{"formula": "GaN(0001), with NH2 on three in four of the top Ga atoms and NH3 on the rest, after adsorbing 7.6 HF per nm²", "case": "removal of one surface atom as GaF3(g), 1.05 nm² cell", "xc": "HSE06//r2SCAN+rVV10", "remark": "not checked against measurements; an upper bound; the polar slab has an unscreened field", "removal energy at the easiest site found, with any ligands taken from the surface [eV]": 6.74}
{"formula": "Cl-capped Ge(111) (Cl:Ge = 1:1 in the top layer) carrying 14.4 adsorbed O per nm²", "case": "removal of one surface atom as GeCl2(g), 1.25 nm² surface cell", "xc": "HSE06//r2SCAN+rVV10", "remark": "not checked against measurements; a rebuilt layer, which a real surface needn't reach; an upper bound", "removal energy at the easiest site found, with any ligands taken from the surface [eV]": 1.27}
{"formula": "W(110), with half a layer of O in threefold hollows (2×1), after adsorbing 3.5 F per nm²", "case": "removal of one surface atom as W(g), 1.13 nm² cell", "xc": "RPBE//r2SCAN+rVV10", "remark": "not checked against measurements; an upper bound", "removal energy at the easiest site found, with any ligands taken from the surface [eV]": 8.36}
{"formula": "H-saturated Si(111) (one H bonded to each top Si atom) after 5.2 HF per nm² have been adsorbed", "case": "removal of one surface atom as SiF3(g), 1.15 nm² surface cell", "xc": "rev-vdW-DF2//r2SCAN+rVV10", "remark": "not checked against measurements; a rebuilt layer, which a real surface needn't reach; an upper bound", "removal energy at the easiest site found, with any ligands taken from the surface [eV]": 2.91}
{"formula": "rearranged, initially bare monoclinic ZrO2(001) surface at an adsorbed HF coverage of 16.8 nm⁻²", "case": "removal of one surface atom as ZrF4(g), 1.07 nm² surface cell", "xc": "r2SCAN+rVV10", "remark": "not checked against measurements; a rebuilt layer, which a real surface needn't reach; an upper bound", "removal energy at the easiest site found, with any ligands taken from the surface [eV]": 3.25}
{"formula": "(0001) face of 4H-SiC with one H on each top Si atom, after adsorbing 6.1 HF units per nm²", "case": "removal of one surface atom as SiHF2(g), 0.98 nm² surface cell", "xc": "r2SCAN+rVV10", "remark": "not checked against measurements; a rebuilt layer, which a real surface needn't reach; an upper bound; on the hexagonally stacked one of this polytype's two terraces", "removal energy at the easiest site found, with any ligands taken from the surface [eV]": 3.08}
{"formula": "pristine GaAs(110) after adsorption of 6.7 HBr/nm²", "case": "removal of one surface atom as GaBr(g), 1.35 nm² surface cell", "xc": "HSE06//r2SCAN+rVV10", "remark": "not checked against measurements; a rebuilt layer, which a real surface needn't reach; an upper bound", "removal energy at the easiest site found, with any ligands taken from the surface [eV]": 1.82}
{"formula": "reconstructed fluorinated wurtzite ZnO(10-10) surface bearing F, after adsorption of 4.5 HF molecules per nm²", "case": "removal of one surface atom as ZnF2(g), 1.34 nm² surface cell", "xc": "RPBE//r2SCAN+rVV10", "remark": "not checked against measurements; a rebuilt layer, which a real surface needn't reach; an upper bound", "removal energy at the easiest site found, with any ligands taken from the surface [eV]": 1.34}
{"formula": "rearranged form of bare β-Si3N4(0001), after adsorbing 4.0 H per nm²", "case": "removal of one surface atom as NH3(g), 1.50 nm² cell", "xc": "r2SCAN+rVV10", "remark": "not checked against measurements; an upper bound", "removal energy at the easiest site found, with any ligands taken from the surface [eV]": 6.80}
{"formula": "Ru(10-10) surface carrying 26.2 adsorbed hydrogen atoms per nm², with no termination before adsorption", "case": "removal of one surface atom as RuH2(g), 0.92 nm² surface cell", "xc": "rev-vdW-DF2//r2SCAN+rVV10", "remark": "not checked against measurements; an upper bound; its electronic state is in doubt; r2SCAN+rVV10's magnetism here may be an artefact", "removal energy at the easiest site found, with any ligands taken from the surface [eV]": 6.55}
{"formula": "OH/H-terminated AlN(10-10) (OH on every top Al, H on every top N) with 6.5 HCl nm⁻² adsorbed", "case": "removal of one surface atom as NH3(g), 0.93 nm² surface cell", "xc": "RPBE//r2SCAN+rVV10", "remark": "not checked against measurements; a rebuilt layer, which a real surface needn't reach; an upper bound; the starting surface has a lower form", "removal energy at the easiest site found, with any ligands taken from the surface [eV]": 0.36}
{"formula": "hydroxylated MgO(111) with 6.6 of its 13.1 bridging OH groups per nm² replaced by F", "case": "removal of one surface atom as MgF2(g), 0.92 nm² surface cell", "xc": "HSE06//r2SCAN+rVV10", "remark": "not checked against measurements; an upper bound", "removal energy at the easiest site found, with any ligands taken from the surface [eV]": 6.39}
{"formula": "initially bare InP(110), after adsorbing 12.2 Br per nm²", "case": "removal of one surface atom as PBr3(g), 1.47 nm² cell", "xc": "rev-vdW-DF2//r2SCAN+rVV10", "remark": "not checked against measurements; a rebuilt layer, which a real surface needn't reach; an upper bound", "removal energy at the easiest site found, with any ligands taken from the surface [eV]": 2.70}
{"formula": "initially bare ZrN(100) with 9.5 N per nm² removed and 2 O put in place of each", "case": "removal of one surface atom as ZrO2(g), 0.84 nm² surface cell", "xc": "r2SCAN+rVV10", "remark": "not checked against measurements; a rebuilt layer, which a real surface needn't reach; an upper bound; the slab may be too thin", "removal energy at the easiest site found, with any ligands taken from the surface [eV]": 9.13}
{"formula": "restructured, hydroxylated tetragonal-phase SrTiO3(001) slab, SrO-terminated, with OH bridging pairs of Sr and lattice OH, with 6.6 HCl per square nanometre adsorbed", "case": "removal of one surface atom as H2O(g), 1.21 nm² surface cell", "xc": "r2SCAN+rVV10", "remark": "not checked against measurements; a rebuilt layer, which a real surface needn't reach; an upper bound", "removal energy at the easiest site found, with any ligands taken from the surface [eV]": 1.10}
{"formula": "Ag(111) surface carrying 10.4 adsorbed hydrogen atoms per nm², with no termination before adsorption", "case": "removal of one surface atom as Ag(g), 0.86 nm² surface cell", "xc": "rev-vdW-DF2//r2SCAN+rVV10", "remark": "not checked against measurements; an upper bound", "removal energy at the easiest site found, with any ligands taken from the surface [eV]": 3.31}
{"formula": "initially pristine α-MoO3(010) with HBr adsorbed at 1.5 nm⁻²", "case": "removal of one surface atom as H2O(g), 1.29 nm² surface cell", "xc": "r2SCAN+rVV10", "remark": "not checked against measurements; an upper bound; the slab may be too thin", "removal energy at the easiest site found, with any ligands taken from the surface [eV]": 0.98}
{"formula": "fluorinated anatase TiO2(001) slab (F_term = 4.7 nm⁻²) + 6.2 HF nm⁻²", "case": "removal of one surface atom as H2O(g), 1.28 nm² surface cell", "xc": "r2SCAN+rVV10", "remark": "not checked against measurements; a rebuilt layer, which a real surface needn't reach; an upper bound", "removal energy at the easiest site found, with any ligands taken from the surface [eV]": 0.97}
{"formula": "restructured form of adsorbate-free C54-TiSi2(001) after adsorbing 0.6 F per nm²", "case": "removal of one surface atom as Ti(g), 1.57 nm² surface cell", "xc": "rev-vdW-DF2//r2SCAN+rVV10", "remark": "not checked against measurements; a rebuilt layer, which a real surface needn't reach; an upper bound", "removal energy at the easiest site found, with any ligands taken from the surface [eV]": 7.19}
{"formula": "Al(100) surface carrying 12.6 adsorbed iodine atoms per nm², with no termination before adsorption", "case": "removal of one surface atom as AlI3(g), 1.27 nm² surface cell", "xc": "rev-vdW-DF2//r2SCAN+rVV10", "remark": "not checked against measurements; a lower structure may exist; a rebuilt layer, which a real surface needn't reach; an upper bound", "removal energy at the easiest site found, with any ligands taken from the surface [eV]": 0.48}
{"formula": "diamond(111), with one H on each top C atom, after replacing 4.6 H per nm² by Cl", "case": "removal of one surface atom as CCl2(g), 0.88 nm² cell", "xc": "RPBE//r2SCAN+rVV10", "remark": "not checked against measurements; an upper bound", "removal energy at the easiest site found, with any ligands taken from the surface [eV]": 8.21}
{"formula": "hydroxylated α-Al2O3(1-102), with 4.1 terminal OH and 4.1 bridging OH per nm², after adsorbing 6.6 HF per nm²", "case": "removal of one surface atom as AlF3(g), 1.22 nm² surface cell", "xc": "r2SCAN+rVV10", "remark": "not checked against measurements; a rebuilt layer, which a real surface needn't reach; an upper bound; the starting surface has a lower form", "removal energy at the easiest site found, with any ligands taken from the surface [eV]": 5.35}
{"formula": "Si0.5Ge0.5(100) p(2×2) buckled-dimer surface with 4.9 Cl atoms nm⁻² adsorbed on the initially clean surface", "case": "removal of one surface atom as SiCl(g), 1.23 nm² surface cell", "xc": "rev-vdW-DF2//r2SCAN+rVV10", "remark": "not checked against measurements; an upper bound; one random arrangement of the alloy", "removal energy at the easiest site found, with any ligands taken from the surface [eV]": 4.31}
{"formula": "initially bare In0.5Ga0.5As(110), after adsorbing 11.0 Cl per nm²", "case": "removal of one surface atom as AsCl3(g), 1.46 nm² cell", "xc": "HSE06//r2SCAN+rVV10", "remark": "not checked against measurements; a rebuilt layer, which a real surface needn't reach; an upper bound; the alloy is an ordered stand-in", "removal energy at the easiest site found, with any ligands taken from the surface [eV]": 1.54}